Simulation summary

Q: What does transition-state theory on rev-vdW-DF2//r2SCAN+rVV10 give for the reaction Mo(NMe2)4 → Mo(NMe2)3* + NMe2* (Mo(NMe2)4 = tetrakis(dimethylamido)molybdenum) at a full inhibitor layer of acetylacetone (enol) (bound by Hacac → C5H7O2* + ½ H2; 2.7 per nm²) on bare W(110) slab (1.48 nm² cell, gas at 10 Pa) (remark: not checked against measurements; a structure isn't fully relaxed; from a constrained structure, not a true saddle; its electronic state is in doubt; the final products' energy is unknown; the inhibitors move aside, over an unknown barrier; with estimated vibrations)?
A: The log10 of the net rate per site in s⁻¹, ignoring competing reactions (150 °C) is -68.6, the log10 of the net rate per site in s⁻¹, ignoring competing reactions (250 °C) is -56.7 and the log10 of the net rate per site in s⁻¹, ignoring competing reactions (350 °C) is -48.5.

Task: estimate the transition-state theory on optB88-vdW//r2SCAN+rVV10 result for the reaction [CH3O3S]* + Ru(EtCp)2 → EtCp* + [CH3O3S]Ru(EtCp) (Ru(EtCp)2 = bis(ethylcyclopentadienyl)ruthenium) at a full inhibitor layer of methanesulfonic acid (bound by MeSO3H → CH3SO3* + ½ H2; 5.4 per nm²) on bare Cu(111) (1.48 nm² cell, gas at 10 Pa) (remark: not checked against measurements; a higher saddle may lie on the way; a surface atom is drawn up, over an unknown barrier; an inhibitor lifts off the surface, over an unknown barrier; from a constrained structure, not a true saddle; the reference layer relaxed to a lower form; the true top may be higher; with estimated vibrations).
Answer: log10 of the net rate per site in s⁻¹, ignoring competing reactions (150 °C) -32.4, log10 of the net rate per site in s⁻¹, ignoring competing reactions (250 °C) -26.3 and log10 of the net rate per site in s⁻¹, ignoring competing reactions (350 °C) -22.1

Q: What does transition-state theory on ωB97M-V//r2SCAN+rVV10 give for the reaction O-H* + SiH3(NSi2H6) → O-SiH2(NSi2H6)* + H2 on methyl-functionalized amorphous SiO2 (model of SiOCH) with 2.8 Si-CH3/nm² and 1.4 OH/nm² (1.45 nm² cell, gas at 10 Pa) (remark: r2SCAN+rVV10 missed its lab check on sticking probabilities; one patch of a glass that a learned potential made; the slab may have a lower form; with estimated vibrations)?
A: The log10 of the net rate per site in s⁻¹, ignoring competing reactions (150 °C) is -11.6, the log10 of the net rate per site in s⁻¹, ignoring competing reactions (250 °C) is -9.6, the log10 of the net rate per site in s⁻¹, ignoring competing reactions (350 °C) is -8.3 and the log10 of the net rate per site in s⁻¹, ignoring competing reactions (450 °C) is -7.3.

Task: estimate the transition-state theory on HSE06-D3(BJ)//r2SCAN+rVV10 result for the reaction N-H* + HfCp(NMe2)3 → N-Hf(C5H5)(NMe2)2* + HNMe2 (HfCp(NMe2)3 = (cyclopentadienyl)tris(dimethylamido)hafnium) at a full inhibitor layer of 2,2,6,6-tetramethyl-3,5-heptanedione (enol) (bound by Hthd + NH2* → C11H19O2* + NH3; 1.7 per nm²), less one molecule per cell, on a-Si3N4 with an areal density of 4.3 per nm² for NH2 and 4.3 per nm² for NH (1.16 nm² cell, gas at 10 Pa) (remark: not checked against measurements; its edge-sharing tetrahedra may be unusually reactive; one patch of a glass that a learned potential made; the reference layer relaxed to a lower form; the slab has a lower form; with estimated vibrations).
Answer: log10 of the net rate per site in s⁻¹, ignoring competing reactions (150 °C) -5.1, log10 of the net rate per site in s⁻¹, ignoring competing reactions (250 °C) -5.1 and log10 of the net rate per site in s⁻¹, ignoring competing reactions (350 °C) -5.0

Task: estimate the transition-state theory on r2SCAN+rVV10 result for the reaction Ru(tmm)(CO)3 → Ru(tmm)(CO)2* + CO (Ru(tmm)(CO)3 = tricarbonyl(trimethylenemethane)ruthenium) at a full inhibitor layer of trimethoxy(propyl)silane (bound by Si(nPr)(OMe)3 + H* → SiC5H13O2* + CH4O; 1.6 per nm²), less one molecule per cell, on amorphous Ta2O5 surface bearing 4.7 OH groups per nm² (1.27 nm² cell, gas at 10 Pa) (remark: not checked against measurements; an unconfirmed saddle; one patch of a glass that a learned potential made; the slab has a lower form; with estimated vibrations).
Answer: log10 of the net rate per site in s⁻¹, ignoring competing reactions (150 °C) -12.5, log10 of the net rate per site in s⁻¹, ignoring competing reactions (250 °C) -10.3 and log10 of the net rate per site in s⁻¹, ignoring competing reactions (350 °C) -8.7

Q: What does transition-state theory on optB88-vdW//r2SCAN+rVV10 give for the reaction Ru(tmm)(CO)3 → Ru(tmm)(CO)2* + CO* (Ru(tmm)(CO)3 = tricarbonyl(trimethylenemethane)ruthenium) at a full inhibitor layer of 1-hexyne (bound by BuCCH → C6H9* + ½ H2; 6.3 per nm²), less one molecule per cell, on bare Ru(0001) slab (1.57 nm² cell, gas at 10 Pa) (remark: not checked against measurements; from a constrained structure, not a true saddle; other bonds change too; the final products' energy is unknown; the top may be a constrained point on the way into the layer; with estimated vibrations)?
A: The log10 of the net rate per site in s⁻¹, ignoring competing reactions (150 °C) is -41.4, the log10 of the net rate per site in s⁻¹, ignoring competing reactions (250 °C) is -33.8 and the log10 of the net rate per site in s⁻¹, ignoring competing reactions (350 °C) is -28.5.

Q: What does transition-state theory on ωB97M-V//r2SCAN+rVV10 give for the reaction O-H* + InCp → O-In* + CpH (InCp = (cyclopentadienyl)indium) on amorphous Al2O3 surface bearing 7.2 OH groups per nm² (1.11 nm² cell, gas at 10 Pa) (remark: r2SCAN+rVV10 missed its lab check on sticking probabilities; one patch of a glass that a learned potential made; the adsorbed molecule has a nearly broken bond; the slab has a lower form)?
A: The log10 of the net rate per site in s⁻¹, ignoring competing reactions (150 °C) is 0.3, the log10 of the net rate per site in s⁻¹, ignoring competing reactions (250 °C) is 0.3, the log10 of the net rate per site in s⁻¹, ignoring competing reactions (350 °C) is 0.4 and the log10 of the net rate per site in s⁻¹, ignoring competing reactions (450 °C) is 0.4.

Task: estimate the transition-state theory on r2SCAN+rVV10 result for the reaction [C4H9O3P]H* + MoF6 → [C4H9O3P]MoF5* + HF at a full inhibitor layer of butylphosphonic acid (bound by BuPO3H2 → PC4H10O3* + ½ H2; 5.6 per nm²) on bare TiN(100) surface (1.78 nm² cell, gas at 10 Pa) (remark: not checked against measurements; from a constrained structure, not a true saddle; its electronic state is in doubt; the adsorbed precursor is ionized, so this holds only at about one per cell; the final products' energy is unknown; with estimated vibrations).
Answer: log10 of the net rate per site in s⁻¹, ignoring competing reactions (250 °C) -27.0, log10 of the net rate per site in s⁻¹, ignoring competing reactions (400 °C) -21.1 and log10 of the net rate per site in s⁻¹, ignoring competing reactions (550 °C) -17.4

Q: What does transition-state theory on optB88-vdW//r2SCAN+rVV10 give for the reaction O-H* + HfCl4 → O-HfCl3* + HCl at a full inhibitor layer of butanethiol (bound by BuSH + OH* → C4H9S* + H2O; 3.0 per nm²), less one molecule per cell, on hydroxylated m-ZrO2(-111) surface (4.5 bridging OH/nm²) (1.33 nm² cell, gas at 10 Pa) (remark: not checked against measurements; from a constrained structure, not a true saddle; the products lie above the transition state; with estimated vibrations)?
A: The log10 of the net rate per site in s⁻¹, ignoring competing reactions (150 °C) is 1.3, the log10 of the net rate per site in s⁻¹, ignoring competing reactions (250 °C) is 3.8 and the log10 of the net rate per site in s⁻¹, ignoring competing reactions (350 °C) is 4.1.

Q: What does transition-state theory on rev-vdW-DF2//r2SCAN+rVV10 give for the reaction O-H* + HfCl4 → O-HfCl3* + HCl on Ru(0001) surface covered by disordered RuO2 with 3.8 OH/nm² (Ru native-oxide model) (1.57 nm² cell, gas at 10 Pa) (remark: this method missed its lab check on sticking probabilities; a structure isn't fully relaxed; includes a change of the surface's moments; its electronic state is in doubt; one patch of a glass that a learned potential made; with estimated vibrations)?
A: The log10 of the net rate per site in s⁻¹, ignoring competing reactions (150 °C) is 0.5, the log10 of the net rate per site in s⁻¹, ignoring competing reactions (250 °C) is 2.6, the log10 of the net rate per site in s⁻¹, ignoring competing reactions (350 °C) is 3.1 and the log10 of the net rate per site in s⁻¹, ignoring competing reactions (450 °C) is 2.5.

Task: estimate the transition-state theory on ωB97M-V//r2SCAN+rVV10 result for the reaction [I]* + HfCl4 → Cl* + [I]HfCl3 at a full inhibitor layer of iodoethane (bound by EtI → C2H5* + I*; 1.7 per nm²) on amorphous HfO2 surface bearing 6.7 OH groups per nm² (1.19 nm² cell, gas at 10 Pa) (remark: not checked against measurements; no saddle was found; one patch of a glass that a learned potential made; the adsorbed product is only the whole precursor, with a bridging ligand; the products lie above the transition state; with estimated vibrations).
Answer: log10 of the net rate per site in s⁻¹, ignoring competing reactions (150 °C) -20.1, log10 of the net rate per site in s⁻¹, ignoring competing reactions (250 °C) -12.7 and log10 of the net rate per site in s⁻¹, ignoring competing reactions (350 °C) -7.6

Task: estimate the transition-state theory on ωB97M-V//r2SCAN+rVV10 result for the reaction O-H* + MoO2Cl2 → O-MoO2Cl* + HCl at a full inhibitor layer of acetylacetone (enol) (bound by Hacac + OH* → C5H7O2* + H2O; 2.0 per nm²), less one molecule per cell, on amorphous TiO2 with 4.1 OH per nm² (1.46 nm² cell, gas at 10 Pa) (remark: not checked against measurements; from a constrained structure, not a true saddle; one patch of a glass that a learned potential made; with estimated vibrations).
Answer: log10 of the net rate per site in s⁻¹, ignoring competing reactions (250 °C) 3.1, log10 of the net rate per site in s⁻¹, ignoring competing reactions (400 °C) 2.3 and log10 of the net rate per site in s⁻¹, ignoring competing reactions (550 °C) 1.8

Task: estimate the transition-state theory on r2SCAN+rVV10 result for the reaction O-H* + HfCl4 → O-HfCl3* + HCl at a full inhibitor layer of aniline (bound by aniline + OH* → C6H6N* + H2O; 3.6 per nm²), less one molecule per cell, on wurtzite CoO(0001) with 5.7 bridging OH per nm² (a model of cobalt's native oxide) (1.40 nm² cell, gas at 10 Pa) (remark: not checked against measurements; from a constrained structure, not a true saddle; the true top may be higher; with estimated vibrations).
Answer: log10 of the net rate per site in s⁻¹, ignoring competing reactions (150 °C) 0.1, log10 of the net rate per site in s⁻¹, ignoring competing reactions (250 °C) 2.5 and log10 of the net rate per site in s⁻¹, ignoring competing reactions (350 °C) 3.9

Q: What does transition-state theory on optB88-vdW//r2SCAN+rVV10 give for the reaction HfCl4 → HfCl3* + Cl* on bare TiC(100) surface (1.21 nm² cell, gas at 10 Pa) (remark: r2SCAN+rVV10 missed its lab check on sticking probabilities; the product can fall back, so it assumes a further step that takes 1 s)?
A: The log10 of the net rate per site in s⁻¹, ignoring competing reactions (150 °C) is -16.1, the log10 of the net rate per site in s⁻¹, ignoring competing reactions (250 °C) is -12.7, the log10 of the net rate per site in s⁻¹, ignoring competing reactions (350 °C) is -10.5 and the log10 of the net rate per site in s⁻¹, ignoring competing reactions (450 °C) is -8.8.